DFT results

Within ωB97X-D3(BJ), the product complex of the gas-phase ligand exchange Pt(acac)2 + Al(CH3)3 → Pt(acac)(CH3) + Al(acac)(CH3)2 (singlet; acac: acetylacetonate) is found to have a ΔS with respect to the free reactants at 298 K and 1 bar of -187.0 J/(mol K), a length of the extra platinum-aluminum bond connecting the two reaction partners of 2.35 Å, a MBO of the extra Pt–Al bond between the two reactants of 0.78, a length of the extra platinum-carbon bond connecting the two reaction partners of 2.04 Å, a MBO of the extra Pt–C bond between the two reactants of 0.92 and a Hirshfeld charge of the first reactant fragment of 0.06 e. P42/nmc Hf₀.₅Zr₀.₅O₂ containing 6.25 cation% La, 6.25 cation% Ga and compensating vacancies on 3.12% of O sites (no applied stress, one SQS realization with cell contents Hf₁₄Zr₁₄La₂Ga₂O₆₂) was studied in r2SCAN+rVV10, where its CN_eff(Ga) equals 4.0, its average length of bonds to Ga equals 1.880 Å, its CN_eff(O) equals 3.1 and its average length of bonds to O equals 2.125 Å.